Calculated properties

crystal; symmetry; theory; result
trigonal Sc3Ru2Ir; P-3m1; r²SCAN; "interband ε2 (3 eV) 12; interband ε2 (5 eV) 14"
rhombohedral K2AgAl3F12; R-3m; r²SCAN; mean electron effective mass 0.66 m_e
tetragonal RbHoSe4; P4/nbm; r2SCAN+rVV10 shifted to the HSE06 gap; "refractive index at long wavelengths 2.59; electronic permittivity 6.73; refractive index at 589 nm 2.88; birefringence at long wavelengths 0.560; birefringence at 589 nm 0.786; onset of direct absorption at 1 per μm 2.42 eV"
monoclinic Na3YF7; Cm; r²SCAN; "mean Bader charge (Na) 0.91 e; mean Bader charge (Y) 2.37 e; mean Bader charge (F) -0.73 e"
rhombohedral RbHoS2; R-3m; r2SCAN+rVV10; "hole mass (in the ab plane) 0.61 m_e; hole mass (along c) 4.4 m_e"
orthorhombic ZnNiCoO(PO4)2; Pnma; r2SCAN+U; "site moments (Ni) -1.65 μB; site moments (Co) 2.17 μB"
Fe5Co6Ga; Immm; r²SCAN; "mean Bader charge (Fe) 0.29 e; mean Bader charge (Co) -0.27 e; mean Bader charge (Ga) 0.15 e"
monoclinic Rb3PuF6; P2_1/c; r²SCAN; distance to the next valence band of its spin 0.00 eV
monoclinic Ga2TeSeS; Cc; r2SCAN+rVV10; mean electron effective mass 0.25 m_e
Ca3PCl3; Pm-3m; r2SCAN+rVV10; "mean Bader basin volume (Ca) 13.6 Å³; mean Bader basin volume (P) 38.5 Å³; mean Bader basin volume (Cl) 33.4 Å³"
monoclinic CaLaTi2O6; Pc; r2SCAN+U; "other spins edge below the valence band top 3.16 eV; other spins edge above the conduction band bottom 0.30 eV"
GaNbO4; I41md; r2SCAN+SOC; "valence spin splitting 0.00 meV; conduction spin splitting 0.00 meV; conduction spin splitting coefficient α 0.08 eV Å"
triclinic MgZr(PO4)2·4H2O; P-1; r2SCAN+SOC; r2SCAN gap with the coupling 5.14 eV
FeNi6Au; P4/mmm; r²SCAN; "nearest neighbours (Fe–Ni) 2.46 Å; nearest neighbours (Ni–Ni) 2.46 Å; nearest neighbours (Ni–Au) 2.54 Å"
trigonal PbSn2Se3; P-3m1; r2SCAN+rVV10; states at the Fermi level 0.008 per eV per atom
monoclinic LiTbP4O12 (lithium terbium tetraphosphate); C2/c; r²SCAN; "elastic constant (C44) 37.3 GPa; elastic constant (C55) 38.8 GPa; elastic constant (C66) 26.0 GPa; elastic constant (C15) 11.0 GPa; elastic constant (C25) 5.5 GPa; elastic constant (C35) 15.0 GPa"
rhombohedral ScTaN2; R3m; r²SCAN; "field gradient Vzz (Sc) -1.45 ×10²¹ V/m²; field gradient's asymmetry (Sc) 0.00; quadrupole coupling size (Sc) 7.73 MHz; highest NQR line (Sc) 1.66 MHz; field gradient Vzz (Ta) -1.41 ×10²¹ V/m²; field gradient's asymmetry (Ta) 0.00"
rhombohedral B13N2; R-3m; r²SCAN; states at the Fermi level 0.025 per eV per atom
BaYAuTe2Se; Cmcm; r2SCAN+rVV10; "field gradient Vzz (Te) 24.1 ×10²¹ V/m²; field gradient's asymmetry (Te) 0.09; field gradient Vzz (Se) -12.4 ×10²¹ V/m²; field gradient's asymmetry (Se) 0.98"
rhombohedral Ca2IrB; R3m; r2SCAN+rVV10; mean interband ε2 from 800 to 2500 nm 17
monoclinic CrP5O15; P2_1/m; r2SCAN+U+rVV10; formation energy -2.10 eV/atom
monoclinic BaAl4O7; C2/c; r²SCAN; "shear modulus 50.6 GPa; Young's modulus 131 GPa; Poisson ratio 0.30; density 3.58 g/cm³; hydrostatic bulk modulus 107 GPa; universal anisotropy index 0.38"
hexagonal SnTaS2; P-6m2; r²SCAN; "field gradient Vzz (S) 2.03 ×10²¹ V/m²; field gradient's asymmetry (S) 0.00; quadrupole coupling size (S) 3.41 MHz; highest NQR line (S) 1.71 MHz"
AgAuZn; Imm2; r²SCAN; volume 16.2 Å³/atom